We ran r2SCAN on r2SCAN+rVV10 geometries on a surface O atom (bonded to Si, and to Mo of the adsorbate; 0.3 Å below the adsorbate-free surface's top heavy atom) beside the adsorbed product of the step O-MoCl4* + BEt3 → O-MoEtCl3* + BEt2Cl (earlier: MoCl5 binds at O-H and loses Cl as HCl) on α-cristobalite SiO₂(101) slab with single (Q3) silanols at a coverage of 4.9 nm⁻² (surface coverage 0.61 nm⁻²) (remark: the product may have lower forms) and found that its O Bader charge (ground state) is -1.27 e and its net Bader charge of the core-ionized oxygen atom, core-hole charge included is -0.79 e.
We ran DFT (r2SCAN) on Li replacing Hf in monoclinic HfO₂ (defect charge of -3) and found that its atoms-in-molecules (AIM) charge of one oxygen atom 2.6 Å from the defect's center is -1.32 e, its atoms-in-molecules (AIM) charge of one hafnium atom 3.0 Å from the defect's center is 2.62 e, its Hf Bader charge averaged over 2 atoms located 3.4 Å from the center of the defect is 2.62 e, its Hf Bader charge averaged over 3 atoms located 3.5 Å from the center of the defect is 2.65 e, its atoms-in-molecules (AIM) charge of one oxygen atom 3.6 Å from the defect's center is -1.30 e and its atoms-in-molecules (AIM) charge of one oxygen atom 3.7 Å from the defect's center is -1.30 e.
We ran r2SCAN on r2SCAN+rVV10 geometries on a surface O atom (bonded to 3 Al, and to Zr of the adsorbate; 0.1 Å below the adsorbate-free surface's top heavy atom; one of 3 alike) beside reacted ZrCp(NMe2)3 (split into C6H18N3Zr (on Al and O) and C5H5 (on Al)) on bare (0001) surface of α-Al₂O₃ (surface coverage 0.73 nm⁻²) (remark: other products may be lower) and found that its O Bader charge (ground state) is -1.60 e, its net Bader charge of the core-ionized oxygen atom, core-hole charge included is -0.94 e and its initial-state O 1s CLS range over like atoms (max − min) is 0.18 eV.